First-principles data

Ir(111) with a terrace F density of 3.9 per nm², etch step *IrF + *F → IrF2(g) (the Ir is an adatom, and takes F from the terrace), 1.02 nm² surface cell
functional: RPBE//r²SCAN+rVV10
remark: not checked against measurements; a higher saddle may lie on the way; a structure isn't fully relaxed
Ea: 0.64 eV

HfPdGa (space group P6̄2c, No. 190), r2SCAN-relaxed structure
functional: PBEsol + Boltzmann transport with a constant mean free path
remark: the same calculation in r2SCAN missed its lab check; so anisotropic that a polycrystal's value can lie far from the mean
ordinary Hall coefficient for B ∥ a and ωcτ ≪ 1 at 295 K (RH < 0 for electrons): -5.60 ×10⁻¹⁰ m³/C
ordinary weak-field Hall coefficient at 295 K with the field along the c axis (negative for electron-like carriers): -16.7 ×10⁻¹⁰ m³/C
direction-averaged ordinary low-field Hall coefficient RH at 295 K (negative for electrons): -9.28 ×10⁻¹⁰ m³/C

bare (001) surface of C54-TiSi₂, surface Ti atom (bonded to 7 Si, and to F of the adsorbate; 0.1 Å above the adsorbate-free surface's top heavy atom; one of 3 alike) beside reacted WF6 (split into F4W (on Si and Ti), F (on Si and Ti) and F (on Ti)), coverage 0.64 × 10¹⁴ cm⁻²
functional: r²SCAN on r²SCAN+rVV10 geometries
remark: the thin slab distorts; the surface is metastable, as it has a lower form; other products may be lower
Bader atomic charge q(Ti) in the electronic ground state: 1.48 e
Bader charge on Ti in the core-hole state, including the charge of the hole: 1.07 e
range of initial-state Ti 2p3/2 core-level shifts among like atoms (max − min): 0.13 eV

aluminum nitride (space group P6₃mc, No. 186), Ge_Al at the inversion domain boundary with the IDB* structure on the (101̄0) plane, net charge +1 e
functional: DFT-r2SCAN
Q_Bader(Ge), site nearest the fault plane: 2.08 e
nearest-neighbor distance of Ge on the site nearest the fault plane: 1.859 Å
net atomic charge of Ge from Bader analysis, far from the fault: 2.08 e
shortest interatomic distance to Ge at a site far from the fault: 1.871 Å

w-AlN:B with B at 4.17% of cation sites, (0001) film, +3% biaxial strain, one Al₄₆B₂N₄₈ SQS, single-domain
functional: DFT-PBEsol
remark: not checked against measurements
stiffness tensor element c11: 332 GPa
stiffness tensor element c12: 98 GPa
stiffness tensor element c13: 107 GPa
stiffness tensor element c33: 272 GPa
stiffness tensor element c44: 123 GPa

Ti_P point defect in unsupported 1L black phosphorus
functional: DFT-HSE06
remark: such values missed their lab check
charge-state transition level (+1/0) referenced to the VBM: -0.30 eV
charge-state transition level (+1/0) under the CBM: 1.89 eV
vacuum-referenced (+1/0) charge transition level: -5.75 eV
charge-state transition level (0/-1) referenced to the VBM: 1.64 eV
charge-state transition level (0/-1) under the CBM: -0.04 eV
vacuum-referenced (0/-1) charge transition level: -3.82 eV

a free-standing (011) film of 4 cation layers cut from polar orthorhombic (Pca21) ZrO2, polar axis c, with 1 × (F⁻ added on the positive face and O replaced by F on the negative face) per 38 Å² cell
functional: HSE06 on r²SCAN+rVV10 geometries
remark: this method missed its lab check; the k-mesh can miss a band edge
E_vac − E_VBM(bulk) at the positive polar surface: 9.25 eV
ionization energy from the bulk VBM at the negative polar surface: 7.33 eV

isolated Mo atom adsorbed on Rh(111) covered by two pseudomorphic Ru overlayers
functional: r²SCAN+rVV10
remark: not checked against measurements; the slab's magnetism may be an artefact; the added element's arrangement is assumed
hopping diffusion barrier E_hop along the lowest-barrier direction: 0.632 eV